Calculated properties

[ωB97M-V/C-PCM//B3LYP-D4] the aqueous cleavage of the W-N bond of WO2(OH)-NHWO2OH (a cluster model of the oxidised surface of a nitride of W) by HF with H3O⁺, 3 further explicit waters, etchant at 1 mol/L, its parts already together, a path on which the metal first binds the new group (remark: this method missed its lab check; includes the metal's uptake of water; the metal may hold too few waters; forms with a further bridge, which can be much lower, were left out): Gibbs free energy of the reactant complex relative to the separated reactants at 25 °C = -76.9 kJ mol⁻¹, ΔG_TS1 referenced to the separate reactants (W–F bond making and H transfer, T = 25 °C) = -63.8 kJ mol⁻¹, ΔG of the intermediate vs. separated reactants (bond intact, new ligand other than H2O on the metal, 25 °C) = -102.8 kJ mol⁻¹, Gibbs free energy of TS2 (W–N bond cleavage) relative to the separated reactants at 25 °C = -79.5 kJ mol⁻¹, free energy of the product complex with respect to the isolated reactants at 25 °C = -182.1 kJ mol⁻¹
[ωB97X-D3(BJ)] an intermediate of the gas-phase protolysis Pt(CH3O)F5 + CH3OH → Pt(CH3O)2F4 + HF, triplet, whose only reacting bonds are the old Pt-F and the new H-F: length of the additional F-H bond between the two reactants = 1.58 angstrom, MBO of the extra F–H bond between the two reactants = 0.15, Hirshfeld charge of the first reactant fragment = -0.25 e, summed atomic spin populations Σρ_spin of the reactant 1 fragment = 0.97
[LAK on r2SCAN geometries] amorphous In-Ga-Zn-O (In:Ga:Zn = 2:1:3), Ga atom (bonded to 4 O; 3.82 Å from the defect) at an O vacancy (charge 0; the missing O was bonded to 3 In and 1 Zn; nearest metals Zn at 1.9 Å, In at 1.9 Å, In at 2.1 Å, In at 2.3 Å and Ga at 3.3 Å) (remark: such values missed their lab check; a learned potential made the glass): NQCC C_Q for Ga-71 = -13.2 MHz
[r²SCAN] amorphous In-Ga-Zn oxide (In:Ga:Zn = 1:3:6), Ga atom (bonded to 4 O; 2.93 Å from the defect) at interstitial H (charge -1; as H on metal; nearest metals Ga at 1.6 Å, Ga at 2.0 Å, Ga at 2.9 Å, In at 3.0 Å and Zn at 3.3 Å) (remark: such values missed their lab check; a learned potential made the glass; usually not the lowest form at this charge): NQCC C_Q for Ga-71 = -6.7 MHz, asymmetry ηQ of the quadrupole coupling tensor = 0.79
[optB88-vdW//rev-vdW-DF2] reaction SiH3CH3* → CH3* + SiH3* on Ru/Si-terminated CsCl-type RuSi(110) precovered with 6.2 CO per nm², slab cell with a surface area of 0.97 nm² (remark: the same calculation in rev-vdW-DF2 missed its lab check on clean surfaces' barriers; it may split as it lands; the surface itself rearranges): activation energy (Ea) relative to the adsorbed reactant state = 1.52 eV
[r²SCAN] amorphous In-Ga-Zn-O (In:Ga:Zn = 2:3:1), In atom (bonded to 5 O; 3.89 Å from the defect) at an O vacancy (charge 0; the missing O was bonded to 2 Ga and 1 Zn; nearest metals Ga at 1.6 Å, Ga at 1.7 Å, Zn at 2.7 Å, Ga at 3.4 Å and Zn at 3.5 Å) (remark: not checked against measurements; a learned potential made the glass; with the core hole its sign may differ): initial-state chemical shift of the In 1s binding energy from its mean in the defect-free film = -0.05 eV, initial-state ΔBE(In 1s) vs. the same atom without the defect = 0.03 eV
[r2SCAN + T-matrix and Boltzmann transport] tetragonal rutile tin dioxide, cobalt incorporated on the tin sublattice (Co_Sn), charge state 0, 1 unpaired electron, defect density 1e20 cm⁻³, isotropic average (remark: this method missed its lab check; leaves out scattering by the defect's spin or reorientation): kL (T = 300 K, boundary scattering length 20 nm) = 10.6 W m-1 K-1, kL (T = 300 K, boundary scattering length 100 nm) = 19.6 W m-1 K-1, kL (T = 300 K, boundary scattering length 1000 nm) = 30.9 W m-1 K-1
[r2SCAN ΔSCF] indium gallium oxide (amorphous, 2 In per 1 Ga), O atom (neighbours In at 2.08 Å (which has 5 O), In at 2.12 Å (5 O), In at 2.18 Å (5 O), In at 2.61 Å (6 O); 2.58 Å from the defect) at interstitial H (charge -1; as H on metal; nearest metals In at 1.9 Å, In at 1.9 Å, Ga at 2.3 Å, In at 3.2 Å and Ga at 3.3 Å) (remark: not checked against measurements; a learned potential made the glass; usually not the lowest form at this charge; without the cell's charged background, about 0.2 eV higher per unit of positive charge): O 1s XPS binding energy shift vs. the mean over O atoms in the defect-free film = -0.32 eV
[r2SCAN+rVV10] antipolar orthorhombic (Pbca) ZrO2 with Se on 3.12% of the anion sites, Zr32O62Se2 supercell, cell shape and volume relaxed to zero stress: ECN of Zr = 6.6, mean bond length of zirconium atoms = 2.156 angstrom, ECN of O = 3.4, mean bond length of oxygen atoms = 2.153 angstrom, ECN of Se = 3.9, mean bond length of selenium atoms = 2.610 angstrom
[ωB97X-D3(BJ)] gas-phase conversion of SiH2I2 to SiH2INHN(CH3)2 via protonolysis by (CH3)2NNH2 with release of HI: length of the newly formed Si–N bond in the first product = 1.70 angstrom, Si–N Mayer bond order in the first product (new bond) = 1.21, net atomic charge of Si in the first product by Hirshfeld partitioning = 0.33 e, new H–I bond length in the second product = 1.61 angstrom, Mayer bond order of the second product's new hydrogen–iodine bond = 0.99
[r2SCAN+rVV10] hydrogenated a-Si containing 10 atomic percent hydrogen (represented by H12Si108), reaction Si-H + HCl → Si-Cl + H2 of one molecule with one Si-H bond, at one 1.49 Å bond picked for a low transition state, with the attacked Si bonded to H at 1.49, Si at 2.34, Si at 2.36 and Si at 2.37 Å, and the leaving H to 1 Si, with the molecule beside it, before it reacts (remark: a learned potential made the glass): interatomic distance from the attacked Si center to the leaving-group H = 1.50 angstrom, Si–Cl distance (attacked atom to the molecule's Cl) = 4.85 angstrom, Cl–H distance (Cl from the molecule, H the transferred atom) = 1.30 angstrom, r(H···H) between the transferring and leaving atoms = 2.95 angstrom
[r²SCAN] amorphous In-Zn oxide (In:Zn = 1:1), Zn atom (bonded to 4 O; 3.85 Å from the defect) at an O vacancy with one H 2.3 Å away (charge -1; as H on metal; the missing O was bonded to 1 In and 3 Zn; the metals nearest to the vacant site are In at 1.5 Å, Zn at 1.7 Å, Zn at 1.9 Å, Zn at 2.4 Å and Zn at 3.4 Å) (remark: not checked against measurements; a learned potential made the glass; it may ionize in a larger cell; metals trap two of the electrons, and in HSE06 such forms are almost never as stable as charge +1; without the cell's charged background, about 0.2 eV higher per unit of positive charge; with the core hole its sign may differ): initial-state chemical shift of the Zn 1s binding energy from its mean in the defect-free film = 0.02 eV, initial-state ΔBE(Zn 1s) vs. the same atom without the defect = 0.00 eV
[transition-state theory on HSE06-D3(BJ)//r2SCAN+rVV10 with a CCSD(T) cluster correction] β-phase Si3N4 (0001) surface functionalized with NH2 at 6.0 groups/nm² and NH at 6.0 groups/nm², etch step (*N)2(*NH)SiF + HF(g) + MeOH(g) → (*N)2SiF2···*NH2 + CH3OH(g) (HF adding across the Si-N back bond (to *NH), with MeOH as the proton's relay), A_cell = 1.50 nm² (remark: r2SCAN+rVV10 missed its lab check on barriers; a higher saddle may lie on the way; the products lie above the transition state): common logarithm of the rate coefficient in s⁻¹ for crossing the barrier from the adsorbed state at 25 °C = -13.9, common logarithm of the rate coefficient in s⁻¹ for crossing the barrier from the adsorbed state at 250 °C = -2.8, common logarithm of the rate coefficient in s⁻¹ for crossing the barrier from the adsorbed state at 600 °C = 3.0
[DD-PBE0 on HSE06 geometries] HfZrO4 (Pc), W on Hf's site next to a vacancy of Zr, polar orthorhombic phase, Hf and Zr in alternate (001) planes, charge -3, spin 1/2, about C1 symmetry, nucleus: Hf with 7 O at 1.98 to 2.36 Å, 3.74 Å from the atom with the most spin (remark: hardly checked against measurements for such a metal; the isotropic part lacks core polarization): A_iso(¹⁷⁷Hf) = 3.57 MHz, axial part (A∥ − A_iso)/2 of the ¹⁷⁷Hf hyperfine tensor = 0.48 MHz
[HSE06//r2SCAN+rVV10] Cl adsorbed on clean InP(110), coverage 5.4 nm⁻², removal of one surface atom as InCl3(g), 1.47 nm² slab cell (remark: not checked against measurements; a rebuilt layer, which a real surface needn't reach; an upper bound): E_removal (easiest site found, any ligands from the surface) = 3.26 eV
[PBEsol on r2SCAN geometries] hafnia, recoil event initiated on the oxygen sublattice, 192-atom baddeleyite supercell (monoclinic, a < b < c, β = 99°) at 0 K, recoiling atom bonded to 3 Hf, launched along [0.28 -0.91 -1] 45° away from a bonded-neighbour direction, passing the O atom 2.5 Å ahead at 0.3 Å, one trajectory, recoil energy 39.1 eV (remark: not checked against measurements; the pseudopotentials are a few % off in the closest collision): trajectory maximum of E_pot − E_pot(perfect crystal) = 27.90 eV